DFT results

AlNb$_2$Ta (110) [P4/mmm], 9.5 Å film
functional: PBEsol+DMFT
highest long-lived on-site d-electron moment in the paramagnetic (PM) phase: 0.172 μ_B
maximum short-time (τ = 0) d-shell moment: 1.785 μ_B
quasiparticle mass enhancement factor m*/m$_b$: 1.092

Ge$_2$MnNiSr (100) [I$\bar{4}$m2], 4.1 Å film
functional: PBEsol+DMFT
highest long-lived on-site d-electron moment in the paramagnetic (PM) phase: 3.548 μ_B
maximum short-time (τ = 0) d-shell moment: 3.679 μ_B